(Zn, Nb) co-doped CaTiO$_{3}$ perovskite (1 Zn and 2 Nb on Ti sites per 8 f.u.), lowest arrangement found, stress-free, space group P1, pseudocubic axes a ≤ b ≤ c by PBEsol on r2SCAN+rVV10 geometries (remark: not checked against measurements) → mean Z*$_{aa}$(Ca) 2.43 e, mean Born effective charge Z*$_{bb}$ of Ca 2.48 e, average dynamical effective charge of calcium in the c direction 2.46 e, mean Z*$_{aa}$(Ti) 6.76 e, mean Born effective charge Z*$_{bb}$ of Ti 6.70 e, average dynamical effective charge of titanium in the c direction 6.18 e